- La16OsO16Se3S8 in Cm: r²SCAN (remark: the magnetic order is undecided) site magnetic moment (max.) 0.98 Bohr magnetons, magnetisation μ0M 0.03 T, ferromagnetic stabilization energy relative to the lowest competing magnetic order -1 meV per magnetic atom
- CrCd8Ge7P16 in I-4: r²SCANh ΔEf -0.16 eV atom⁻¹
- Ti6AuZn(211) in Pm-3: r²SCAN r2SCAN-calculated hydrogen adsorption energy ΔE_H -1.20 eV, r2SCAN-calculated oxygen adsorption energy ΔE_O -3.77 eV, difference in adsorption energies (H minus O) at the r²SCAN level 2.57 eV
- RbZn4As3 in P4/mmm, (102) surface: the study of adsorption in HSE06 (starting from r²SCAN's structures) (remark: at this coverage) hydrogen adsorption energy calculated with the HSE06 hybrid functional 0.933 eV
- YTi4Co5 in P4/mmm: r²SCAN crystal density 6.64 g/cm3, signed distance to the hull of all other phases (positive above) 32 meV atom⁻¹, cohesive energy per atom 4.97 eV atom⁻¹, D(EF) 0.51 per eV per atom
- Sr16Mn7GeMo8O48 in P-1: r²SCAN+U site magnetic moment (max.) 4.17 Bohr magnetons, magnetisation μ0M 0.06 T, ferromagnetic stabilization energy relative to the lowest competing magnetic order -12 meV per magnetic atom
- Ca2LaSi4 in Immm: r²SCAN mean atomic volume 22.7 Å³/atom
- Zn2SnSe4 in I-42m: r²SCAN bulk modulus B 37 GPa
- NaAcS2 in I41/amd: DD-r²SCANH with spin-orbit coupling calculated band gap 4.25 eV
- NbNi31 in I4/mmm: r²SCAN crystal density 9.25 g/cm3, signed distance to the hull of all other phases (positive above) 28 meV atom⁻¹, cohesive energy per atom 4.72 eV atom⁻¹, D(EF) 1.22 per eV per atom
- Y5ScN6 in C2/m, Hf-on-Y substitution: a hydrogen-like model (on r²SCAN's band mass) (remark: a hydrogen-like estimate) HSE06 ionization energy of the deepest defect level, measured from the nearer band edge 0.00 eV, Hf donor level below the conduction band minimum (HSE06) 0.00 eV
- LaGaSe2 in R-3m: G₀W₀@r²SCAN calculated QP gap at the G0W0 level 1.64 eV
- TiNb2C2(10-1) in C2/c: r²SCAN (remark: on (10−1), with the saddle 0.41 eV below the gas) r2SCAN activation energy for NH3 dissociation from the gas phase 0.00 eV
- MgHgTe2 in R3m: HSE calculated minimum direct band gap 0.98 eV, calculated band gap including spin-orbit coupling 0.69 eV
- LiLaPd2 in Pmmn: r²SCAN bulk modulus B 68 GPa
- ThSnSe(001) in P4/nmm: the study of adsorption in HSE06+D4 (starting from r²SCAN+rVV10's structures) O adsorption energy (HSE06+D4) 0.36 eV